Simulation summary

Crystal & Symmetry & Functional & Calculated G₀W₀+SOC gap difference E_g(direct) − E_g(fundamental) [eV] \\
\hline
LiGeTe2 & P-1 & G0W0 from r2SCAN (with r2SCAN's spin-orbit coupling added) & 0.28 \\